Simulation summary

Crystal & Space group & System & Functional & Remark & Result \\
\hline
Ga$_{2}$LaRh$_{3}$ & P6/mmm & Ba replacing La, 1 out of 6 & r²SCAN+SOC & - & DOS within ~0.4 eV of E$_{F}$ 0.478 states/eV per atom \\
GeHfTa & P4/nmm & - & PET-MAD-S 1.6 (machine-learned potential) & - & formation enthalpy -0.61 eV atom⁻¹ \\
AuBaO$_{2}$ & C2/m & (110) facet, 20.6 Å slab & DFT-PBEsol & - & WF 5.31 eV \\
O$_{3}$Y$_{2}$ & - & (001)-cut slab, ~13 Å thick, outermost Y replaced by Gd & v2-sregTM & - & highest spin magnetic moment among all atomic sites 6.779 Bohr magnetons \\
AlAs$_{2}$In$_{4}$Sb$_{3}$ & Imm2 & (100) facet, 8.9 Å slab & PET-MAD-S 1.6 (machine-learned potential) & - & surface formation energy 0.50 J m-2 \\
MoPt3Cu2 & P4/mmm & (101) surface, 10.7 Å film & hybrid DFT (HSE06) & - & calculated band-gap energy 0.00 eV \\
Al$_{5}$CaRh & P4/mmm & Na replacing Ca, 1 out of 4 & TM & doubtful & DOS within ~0.4 eV of E$_{F}$ 0.369 states/eV per atom \\
AsGa$_{4}$NP$_{2}$ & Cm & (010) facet, 3.7 Å slab & DFT-PBEsol & - & calculated band-gap energy 2.22 eV \\
C$_{3}$Ta$_{2}$Y$_{2}$ & C2/m & - & SevenNet-0 (machine-learned potential) & - & formation enthalpy -0.55 eV atom⁻¹ \\
CdKRbSn & Amm2 & - & PET-OMat-S (machine-learned potential) & - & VRH shear modulus G 5.69 GPa; Young's modulus (Voigt–Reuss–Hill average) 14.69 GPa; isotropic Poisson ratio (VRH) 0.291; polycrystalline P-wave velocity 2.324 km s⁻¹; shear sound speed (polycrystalline) 1.261 km s⁻¹; Debye temperature Θ$_{D}$ from the average sound velocity 121.2 K \\
Au$_{5}$Ca$_{4}$In & P4/mmm & (110) facet, 10.1 Å slab & DFT-PBEsol & - & WF 3.09 eV \\
As$_{3}$Y$_{2}$Zr & I4/mmm & (100) facet, 8.0 Å slab & DFT-PBEsol & - & WF 3.78 eV \\